o-HfO2 (Pca2_1), hydrogen–hydrogen complex (H_i–H_i), charge +1, spin 1/2, about C1 symmetry, nucleus: Hf with 7 O at 2.05 to 2.22 Å, 4.63 Å from the atom with the most spin | hybrid DFT (HSE06) (remark: hardly checked against measurements for such a metal; this charge is never the stable one; the electron may be partly the host's own; the orbital term is left out, and may be large; the isotropic part lacks core polarization) | isotropic hyperfine coupling constant of ¹⁷⁷Hf 34.9 MHz | ¹⁷⁷Hf anisotropic hyperfine parameter b (A∥ = a + 2b) 0.94 MHz